crystal; space group; method; mean distance from Ca to its 7 nearest neighbours [Å]
Ca2F6Mg2O; Pmmn; PBEsol; 2.291